First-principles data

CH3OH* dissociation to CH3O* and H* on Ru(0001) with 1.9 preadsorbed methylcyclopentadienyl groups per nm² (1.59 nm² cell) was studied in rev-vdW-DF2 (remark: not checked against measurements), where its reaction energy for separately adsorbed reactants and products equals -0.83 eV.
Within RPBE//rev-vdW-DF2, the H-transfer step from adsorbed CHCHCHCHCHCHO to the Rh(100) surface, CHCHCHCHCHCHO* → CHCHCCHCHCHO* + H* (remark: not checked against measurements) is found to have a reaction energy for separately adsorbed reactants and products of 0.11 eV.
Within optB88-vdW//rev-vdW-DF2, the reaction Al(iPr-amd)Cl2* → AlCl2* + iPr-amd* on Al/Cu-terminated θ-CuAl2(101) (iPr-amd: N,N'-diisopropylacetamidinate) (remark: this method puts whole depositions too far uphill) is found to have a reaction energy for separately adsorbed reactants and products of 0.27 eV.
Within optB88-vdW//rev-vdW-DF2, the Ru(C2H5)F4* fragmentation step giving RuF4* + C2H5* on a RuAl(110) slab with an Al/Ru mixed termination (remark: this method puts whole depositions too far uphill) is found to have a reaction energy for separately adsorbed reactants and products of -0.25 eV.
the reaction SiH2SiH2* → 2 SiH2* on Si-terminated ZrSi2(021) (axes c < a < b) was studied in RPBE//rev-vdW-DF2 (remark: not checked against measurements), where its reaction energy for separately adsorbed reactants and products equals 0.29 eV.
Within RPBE//rev-vdW-DF2, the reaction HCOOH* + F* → HCOO* + HF* on Mo(321) precovered with 10.8 F per nm² (1.11 nm² cell) (remark: not checked against measurements) is found to have a reaction energy for separately adsorbed reactants and products of 0.11 eV.
the reaction CH3CH(CH3)NCHCHNC(CH3)CH3* → CH3C(CH3)NCHCH* + CH3CH(CH3)N* on Al-terminated Ni2Al3(10-11) was studied in rev-vdW-DF2 (remark: not checked against measurements), where its reaction energy for separately adsorbed reactants and products equals -0.45 eV.
the reaction HF* → F* + H* on Si-terminated PtSi(011) (axes b < a < c) precovered with 5.7 F per nm² (1.58 nm² cell) was studied in r2SCAN+rVV10//rev-vdW-DF2 (remark: not checked against measurements; the surface itself rearranges; the layer rearranges into a lower form than its reference; an adsorbed state may be short-lived), where its reaction energy for separately adsorbed reactants and products equals -0.48 eV.
Si2H6* → SiH3SiH2* + H* on Ni/Si-terminated NiSi(111) with 1.9 (EtCp) per nm² already adsorbed (1.54 nm² cell) was studied in optB88-vdW//rev-vdW-DF2 (remark: not checked against measurements), where its reaction energy for separately adsorbed reactants and products equals -1.26 eV.
The reaction CBr4(g) → CBr3* + Br* (dissociative adsorption; CBr3 goes to the P atom and Br to the In atom) at two top atoms that face each other across a trough (bare In and bare P) on unpassivated clean InP(110) surface (1.47 nm² cell) was studied in rev-vdW-DF2//r2SCAN+rVV10 (remark: not checked against measurements; its electronic state is in doubt; other bonds change too), where its energy change on going from the separated reactants to the product equals -1.65 eV.
Within optB88-vdW//rev-vdW-DF2, the decomposition of surface-bound HCOOH to surface-bound HCOO and H on Ir(111) with 3.9 coadsorbed CO per nm² (1.03 nm² cell) (remark: not checked against measurements) is found to have a reaction energy for separately adsorbed reactants and products of -0.43 eV.
The reaction Zn-O + HCl → Zn-Cl + H-O of one molecule with one Zn-O bond in ZnSnO3 in the amorphous state (mean over 2 typical bonds) was studied in r2SCAN on r2SCAN+rVV10 geometries (remark: the same calculation in r2SCAN+rVV10 missed its lab check on reaction energies; a learned potential made the glass; the search is unsure in glasses with a metal; many such bonds gave no path; at some sites the attacked bond doesn't fully break; at some sites the energy may include a settling of the glass), where its ΔEr with respect to the isolated gas molecule and the empty glass host (exothermic if < 0) equals 0.92 eV.
the reaction HN(CH3)2* → N(CH3)2* + H* on Al-terminated γ-TiAl(110) precovered with 17.5 Al per nm² (1.37 nm² cell) was studied in optB88-vdW//rev-vdW-DF2 (remark: not checked against measurements), where its reaction energy for separately adsorbed reactants and products equals -0.44 eV.
Within rev-vdW-DF2, the reaction Mo(HBr)(NH)Br3* → Mo(NH)Br3* + HBr* on Mo/N-terminated β-Mo2N(001) (remark: this method puts whole depositions too far uphill; the program warned about an electronic state) is found to have a reaction energy for separately adsorbed reactants and products of -0.13 eV.
The reaction As-Se + H2 → As-H + H-Se of one molecule with one As-Se bond in As2Se3 in the amorphous state (at one 2.46 Å bond picked as typical, with the attacked As bonded to 3 Se, and the leaving Se to 1 Se and 1 As at an angle of 108° to the bond) was studied in PBE0-D3(BJ) on r2SCAN+rVV10 geometries (remark: the same calculation in r2SCAN+rVV10 missed its lab check on reaction energies; a learned potential made the glass), where its ΔEr with respect to the isolated gas molecule and the empty glass host (exothermic if < 0) equals 0.13 eV.
The reaction N-AlMeCl* + N → N-AlCl(CH2)* + NH (hydrogen abstraction by a radical; following N-H* + AlMe2Cl → N-AlMeCl* + CH4; the grafted Al is bonded to one N and one NH2 of the surface) on NH2/H-terminated AlN(10-10) (one NH2 per surface Al, one H per surface N) (0.93 nm² cell) was studied in r2SCAN+rVV10 (remark: not checked against measurements), where its reaction energy from separated reactants to separated products equals 0.72 eV.